Q: What does HSE06 on r²SCAN geometries give for a Ga atom (neighbours O at 1.84, 1.85 and 1.86 Å; H at 1.62 Å; nearest metal Zn at 2.97 Å; 1.62 Å from the defect) at an O vacancy holding one H (charge 0; as H on metal; the missing O was bonded to 2 In and 1 Ga; nearest metals In at 1.9 Å, Ga at 2.0 Å, In at 2.2 Å, Zn at 3.9 Å and Zn at 3.9 Å) in amorphous InGaZnO4 of low density (5.53 g/cm³) (remark: a learned potential made the glass; this form is never the stable one in HSE06)?
A: The s-projected atomic spin population (PAW sphere) is 0.009 electrons, the p contribution to the atom's net spin in its projector augmented-wave (PAW) sphere is 0.023 electrons and the atomic d spin population ρd within the PAW radius is 0.003 electrons.

Task: estimate the HSE06 on r²SCAN geometries result for an O atom (neighbours Zn at 1.95 Å (which has 4 O), Zn at 1.96 Å (4 O), Zn at 2.06 Å (5 O), In at 2.08 Å (3 O); 4.86 Å from the defect) at an O vacancy holding one H (charge 0; as H on metal; the missing O was bonded to 3 Zn; nearest metals Zn at 1.6 Å, Zn at 1.7 Å, Zn at 2.8 Å, Zn at 3.1 Å and In at 3.2 Å) in amorphous In-Zn oxide (In:Zn = 1:2) (remark: a learned potential made the glass; this form is never the stable one in HSE06).
Answer: s-projected atomic spin population (PAW sphere) 0.005 electrons and p contribution to the atom's net spin in its projector augmented-wave (PAW) sphere 0.069 electrons

Q: What does LAK on r²SCAN geometries give for a Ga atom (neighbours O at 1.81, 1.85, 1.90 and 1.92 Å; nearest metal Ga at 2.73 Å; 4.51 Å from the defect) at an O vacancy (charge +1; the missing O was bonded to 1 In and 2 Ga; nearest metals In at 1.7 Å, Ga at 2.0 Å, Ga at 2.0 Å, Ga at 3.6 Å and Ga at 3.8 Å) in amorphous In-Ga-Zn oxide (In:Ga:Zn = 1:2:1) (remark: a learned potential made the glass; this form is never the stable one in HSE06)?
A: The s-projected atomic spin population (PAW sphere) is 0.002 electrons, the p contribution to the atom's net spin in its projector augmented-wave (PAW) sphere is 0.002 electrons and the atomic d spin population ρd within the PAW radius is 0.001 electrons.

Task: estimate the HSE06 on r²SCAN geometries result for a Zn atom (neighbours O at 1.90, 1.98 and 2.00 Å; nearest metal Ga at 2.68 Å; 1.94 Å from the defect) at an O vacancy (charge +1; the missing O was bonded to 1 Ga and 3 Zn; nearest metals Ga at 1.5 Å, Zn at 1.9 Å, Zn at 2.2 Å, Zn at 2.3 Å and Zn at 3.4 Å) in amorphous gallium-zinc oxide (1:5 Ga:Zn) (remark: a learned potential made the glass; this form is never the stable one in HSE06).
Answer: s-projected atomic spin population (PAW sphere) 0.036 electrons, p contribution to the atom's net spin in its projector augmented-wave (PAW) sphere 0.052 electrons and atomic d spin population ρd within the PAW radius 0.012 electrons

Q: What does LAK on r²SCAN geometries give for an In atom (neighbours O at 2.00, 2.07, 2.12, 2.16 and 2.39 Å; nearest metal In at 3.19 Å; 2.89 Å from the defect) at interstitial H (charge 0; as H on metal; nearest metals Ga at 1.9 Å, Zn at 2.6 Å, Ga at 2.7 Å, Ga at 2.8 Å and In at 2.9 Å) in amorphous InGaZnO_x (In/Ga/Zn molar ratio 2/1/1) (remark: a learned potential made the glass; this form is never the stable one in HSE06)?
A: The s-projected atomic spin population (PAW sphere) is -0.001 electrons, the p contribution to the atom's net spin in its projector augmented-wave (PAW) sphere is -0.002 electrons and the atomic d spin population ρd within the PAW radius is 0.000 electrons.

Task: estimate the r²SCAN result for a Zn atom (neighbours O at 1.93, 1.97 and 1.98 Å; nearest metal In at 3.01 Å; 1.7 Å from the defect) at an O vacancy (charge +1; the missing O was bonded to 3 In and 1 Zn; nearest metals Zn at 1.7 Å, In at 2.1 Å, In at 2.4 Å, In at 2.7 Å and In at 3.4 Å) in amorphous In-Ga-Zn oxide (In:Ga:Zn = 3:1:2) (remark: a learned potential made the glass; it may ionize in a larger cell; this form is never the stable one in HSE06).
Answer: s-projected atomic spin population (PAW sphere) 0.018 electrons, p contribution to the atom's net spin in its projector augmented-wave (PAW) sphere 0.024 electrons and atomic d spin population ρd within the PAW radius 0.012 electrons

Task: estimate the r²SCAN result for an In atom (neighbours O at 2.09, 2.14, 2.14, 2.18, 2.19 and 2.47 Å; nearest metal In at 3.24 Å; 4.74 Å from the defect) at an O vacancy holding one H (charge 0; as H on metal; the missing O was bonded to 2 In and 1 Ga; nearest metals In at 2.0 Å, In at 2.1 Å, In at 3.4 Å, In at 3.5 Å and In at 3.7 Å) in amorphous In-Ga oxide (In:Ga = 3:1) (remark: a learned potential made the glass; this form is never the stable one in HSE06).
Answer: s-projected atomic spin population (PAW sphere) 0.002 electrons, p contribution to the atom's net spin in its projector augmented-wave (PAW) sphere 0.001 electrons and atomic d spin population ρd within the PAW radius 0.002 electrons

Q: What does LAK on r²SCAN geometries give for a Ga atom (neighbours O at 1.80, 1.82, 1.83 and 1.85 Å; nearest metal Ga at 3.01 Å; 4.52 Å from the defect) at interstitial H (charge 0; as unbonded H; nearest metals Ga at 2.4 Å, Ga at 2.7 Å, Ga at 2.8 Å, Ga at 2.9 Å and Ga at 3.0 Å) in Ga2O3 in the amorphous phase (remark: a learned potential made the glass; this form is never the stable one in HSE06)?
A: The s-projected atomic spin population (PAW sphere) is 0.001 electrons, the p contribution to the atom's net spin in its projector augmented-wave (PAW) sphere is 0.002 electrons and the atomic d spin population ρd within the PAW radius is 0.000 electrons.

Task: estimate the LAK on r²SCAN geometries result for a Zn atom (neighbours O at 1.94, 1.95 and 1.96 Å; H at 1.75 Å; nearest metal Ga at 2.88 Å; 1.75 Å from the defect) at interstitial H (charge 0; as H on metal; nearest metals Zn at 1.7 Å, Zn at 1.7 Å, Ga at 2.8 Å, Zn at 2.8 Å and Zn at 3.1 Å) in amorphous InGaZnO_x (In/Ga/Zn molar ratio 1/3/6) (remark: a learned potential made the glass; the structure isn't a minimum in HSE06; this form is never the stable one in HSE06).
Answer: s-projected atomic spin population (PAW sphere) -0.006 electrons, p contribution to the atom's net spin in its projector augmented-wave (PAW) sphere 0.014 electrons and atomic d spin population ρd within the PAW radius 0.046 electrons

Q: What does HSE06 on r²SCAN geometries give for a Ga atom (neighbours O at 1.90, 1.91, 1.91, 1.97 and 2.01 Å; nearest metal Ga at 2.84 Å; 5.17 Å from the defect) at an O vacancy (charge +1; the missing O was bonded to 3 Ga; nearest metals Ga at 1.9 Å, Ga at 2.1 Å, Ga at 2.4 Å, Ga at 2.4 Å and Ga at 3.2 Å) in amorphous gallium-zinc oxide (5:1 Ga:Zn) (remark: a learned potential made the glass; this form is never the stable one in HSE06)?
A: The s-projected atomic spin population (PAW sphere) is 0.002 electrons, the p contribution to the atom's net spin in its projector augmented-wave (PAW) sphere is 0.003 electrons and the atomic d spin population ρd within the PAW radius is 0.001 electrons.

Q: What does r²SCAN give for a Zn atom (neighbours O at 1.93, 1.93 and 2.04 Å; nearest metal Zn at 2.95 Å; 1.99 Å from the defect) at an O vacancy (charge +1; the missing O was bonded to 2 In and 2 Zn; nearest metals In at 1.7 Å, Zn at 2.0 Å, Zn at 2.3 Å, Ga at 3.0 Å and In at 3.1 Å) in amorphous InGaZnO_x (In/Ga/Zn molar ratio 1/1/4) (remark: a learned potential made the glass; this form is never the stable one in HSE06)?
A: The s-projected atomic spin population (PAW sphere) is 0.015 electrons, the p contribution to the atom's net spin in its projector augmented-wave (PAW) sphere is 0.021 electrons and the atomic d spin population ρd within the PAW radius is 0.014 electrons.

Task: estimate the HSE06 on r²SCAN geometries result for an O atom (neighbours Zn at 1.95 Å (which has 4 O), Zn at 1.99 Å (4 O), In at 2.18 Å (5 O), In at 2.40 Å (5 O); 2.5 Å from the defect) at interstitial H (charge 0; as H on metal; nearest metals Zn at 1.7 Å, Zn at 1.7 Å, Ga at 2.7 Å, Zn at 3.1 Å and In at 3.2 Å) in amorphous InGaZnO_x (In/Ga/Zn molar ratio 1/1/2) (remark: a learned potential made the glass; the structure isn't a minimum in HSE06; this form is never the stable one in HSE06).
Answer: s-projected atomic spin population (PAW sphere) 0.003 electrons and p contribution to the atom's net spin in its projector augmented-wave (PAW) sphere 0.093 electrons